Calculated properties

| Compound | Symmetry | Case | Functional | Remark | Result |
|---|---|---|---|---|---|
| orthorhombic rhodium silicide | Pnma | unsupported Ø 0.94 nm nanowire with [100] axial orientation, made, 28 atoms per repeat, as Rh14Si14, 300 K, current along the wire | PBEsol + non-self-consistent spin-orbit coupling on rescaled r2SCAN geometries | not checked against measurements; partly reconstructed from the ideal cut | ballistic conductance at -0.2 eV relative to the Fermi level 2.42 G₀; ballistic conductance at -0.1 eV relative to the Fermi level 1.32 G₀; ballistic conductance at +0.1 eV relative to the Fermi level 2.36 G₀; ballistic conductance at +0.2 eV relative to the Fermi level 1.67 G₀ |
| tetragonal diplatinum silicide | I4/mmm | unsupported Ø 0.77 nm nanowire with [100] axial orientation, made, 12 atoms per repeat, as Pt8Si4, 300 K, current along the wire | RPBE on rescaled r2SCAN geometries | not checked against measurements | ballistic Landauer conductance 1.90 G₀; specific ballistic conductance Gb/A 0.306 ×10¹⁵ S/m²; ballistic conductance per unit area relative to bulk 0.625; CRTA conductivity divided by the bulk value at identical τ 0.136 |
| cubic nickel | Fm-3m | unsupported Ø 0.48 nm nanowire with [100] axial orientation, made, 6 atoms per repeat, 300 K, current along the wire | DFT-PBEsol | not checked against measurements | ballistic Landauer conductance 3.02 G₀; specific ballistic conductance Gb/A 1.30 ×10¹⁵ S/m²; ballistic conductance per unit area relative to bulk 0.670; CRTA conductivity divided by the bulk value at identical τ 0.897; majority-spin ballistic conductance fraction G_maj/(G_maj + G_min) 50 % |
| trigonal Al3Cu2 | P-3m1 | unsupported Ø 0.99 nm nanowire with [10-10] axial orientation, made, 38 atoms per repeat, as Al22Cu16, 300 K, current along the wire | DFT (r2SCAN) | not checked against measurements; magnetic here, unlike the bulk, perhaps spuriously; another spin state competes | ballistic conductance at -0.2 eV relative to the Fermi level 3.27 G₀; ballistic conductance at -0.1 eV relative to the Fermi level 3.69 G₀; ballistic conductance at +0.1 eV relative to the Fermi level 3.64 G₀; ballistic conductance at +0.2 eV relative to the Fermi level 3.75 G₀ |
| orthorhombic palladium monosilicide | Pnma | unsupported Ø 0.97 nm nanowire with [100] axial orientation, made, 28 atoms per repeat, as Pd14Si14, 300 K, current along the wire | PBEsol + non-self-consistent spin-orbit coupling on rescaled r2SCAN geometries | not checked against measurements; partly reconstructed from the ideal cut | ballistic Landauer conductance 3.09 G₀; specific ballistic conductance Gb/A 0.327 ×10¹⁵ S/m²; ballistic conductance per unit area relative to bulk 0.544; CRTA conductivity divided by the bulk value at identical τ 0.385 |
| tetragonal tantalum phosphide | I41md | unsupported Ø 1.2 nm nanowire with [100] axial orientation, made, 24 atoms per repeat, as Ta12P12, 300 K, current along the wire | RPBE on rescaled r2SCAN geometries | not checked against measurements; functionals differ widely on its moments; another spin state competes | ballistic Landauer conductance 5.14 G₀; specific ballistic conductance Gb/A 0.345 ×10¹⁵ S/m²; ballistic conductance per unit area relative to bulk 6.84; CRTA conductivity divided by the bulk value at identical τ 3.31; max(Gup, G_down)/G_total in the ballistic limit 54 % |
| cubic cobalt disilicide | Fm-3m | unsupported Ø 0.6 nm nanowire with [100] axial orientation, made, 12 atoms per repeat, as Co4Si8, 300 K, current along the wire | DFT (r2SCAN) | not checked against measurements; partly reconstructed from the ideal cut; magnetic here, unlike the bulk, perhaps spuriously; another spin state competes; another spin state is nearly tied, and may conduct very differently; gapped, so only thermal carriers conduct and the value is very unsure | ballistic Landauer conductance 0.0335 G₀; specific ballistic conductance Gb/A 0.0092 ×10¹⁵ S/m²; ballistic conductance per unit area relative to bulk 0.0116; CRTA conductivity divided by the bulk value at identical τ 0.0017 |
| cubic AlSc | Pm-3m | unsupported Ø 0.58 nm nanowire with [111] axial orientation, made, 8 atoms per repeat, as Al4Sc4, 300 K, current along the wire | RPBE on rescaled r2SCAN geometries | not checked against measurements; partly reconstructed from the ideal cut; very sensitive to the Fermi level | ballistic conductance at -0.2 eV relative to the Fermi level 2.03 G₀; ballistic conductance at -0.1 eV relative to the Fermi level 1.62 G₀; ballistic conductance at +0.1 eV relative to the Fermi level 2.36 G₀; ballistic conductance at +0.2 eV relative to the Fermi level 2.90 G₀ |
| cubic ScAl2 | Fd-3m | unsupported Ø 1.19 nm nanowire with [110] axial orientation, made, 33 atoms per repeat, as Al22Sc11, 300 K, current along the wire | DFT (r2SCAN) | not checked against measurements; magnetic here, unlike the bulk, perhaps spuriously | ballistic conductance at -0.2 eV relative to the Fermi level 5.76 G₀; ballistic conductance at -0.1 eV relative to the Fermi level 4.63 G₀; ballistic conductance at +0.1 eV relative to the Fermi level 2.39 G₀; ballistic conductance at +0.2 eV relative to the Fermi level 2.48 G₀ |